Calculated properties

According to r²SCAN, Sn substituting for Sb in Sc2AsSb (R-3m) (1 in 7) has a lattice constant a of 3.984 Å, a lattice constant c of 20.04 Å, a mean distance from the doped site to its 6 nearest neighbours of 2.931 Å and a change in volume per atom of -0.020 %.
At the r²SCAN level, In substituting for Na in LiNa2F4 (Fd-3m) (25% In) shows a lattice constant a of 8.896 Å, a mean distance from the doped site to its 6 nearest neighbours of 2.094 Å and a change in volume per atom of 0.132 %.
At the GGA-PBEsol level, Pb replacing Nb in tetragonal Co8Nb2TaTi (P-4m2, no. 115) (1 out of 4) shows a lattice constant a of 4.707 Å, a lattice constant c of 6.662 Å, a mean distance from the doped site to its 16 nearest neighbours of 2.848 Å and a change in volume per atom of 1.598 %.
According to r2SCAN+D3(BJ), monoclinic SnTiSe2Te2 (P2/m, no. 10) has a lattice constant a of 6.408 Å, a lattice constant b of 3.733 Å and a lattice constant c of 6.905 Å.
At the GGA-PBEsol level, a (100)-oriented slab of Al2Mo2Ti (with a thickness of about 10 Å, orientation given in the ordered crystal's own axes) shows a lattice constant a of 3.367 Å, a lattice constant b of 6.727 Å, a mean distance to the nearest neighbour of 2.542 Å and a height between the outermost atoms of 8.959 Å.
At the r²SCAN level, Pd replacing Ge in kesterite ZnCu2GeS4 (I-4, no. 82) (1 out of 4) shows a lattice constant a of 5.341 Å, a lattice constant c of 10.40 Å, a mean distance from the doped site to its 4 nearest neighbours of 2.326 Å and a change in volume per atom of 0.079 %.
At the r2SCAN+D3(BJ) level, SnW2MoS8 (Pmm2) shows a lattice constant a of 3.249 Å, a lattice constant b of 12.22 Å and a lattice constant c of 5.822 Å.
At the r²SCAN level, Ga replacing Cu in tetragonal AlCuTe2 (I-42d, no. 122) (1 out of 10) shows a lattice constant a of 6.100 Å, a lattice constant c of 12.07 Å, a mean distance from the doped site to its 4 nearest neighbours of 2.958 Å and a change in volume per atom of 2.525 %.